Computed values

formula	symmetry	theory	remark	result
Al1 Ga1 O4 Rb2	I-4	GGA-PBEsol	-	Debye temperature ΘD from the average sound velocity 351.6 K
AuPd	P-6m2	DFT-LDA	-	density of states within about 0.2 eV of the Fermi energy 0.607 states/eV per atom; ⟨vF⟩ 5.319 10⁵ m/s
Mo1 N2 V1	Amm2	r2SCAN meta-GGA	-	density of states within about 0.2 eV of the Fermi energy 0.480 states/eV per atom
RbLi2F3	Immm	GGA-PBEsol	-	incompressibility 49 GPa
Au5Al3	P4/mmm	r2SCAN meta-GGA	-	density 13.54 g cm⁻³; avg. NN distance rNN 2.726 angstrom; a-axis length 6.196 angstrom; unit-cell edge length c 3.405 angstrom; mean distance between the Au site and its first-shell neighbors 2.957 angstrom
Au3 Nb2 V2	P3m1	GGA-PBEsol	not the ground state	vL (polycrystal) 4.349 km/s; transverse sound velocity vt of the polycrystalline aggregate 2.027 km/s; Debye temperature ΘD from the average sound velocity 267.2 K
beta-TiCu3	-	PET-OMAD-S (machine-learned potential)	without LO-TO splitting	ω_max(Γ) 268 cm^-1
As2 Be2 Sr1	I4/mmm	r2SCAN meta-GGA	-	effective mass of electrons 0.53 m₀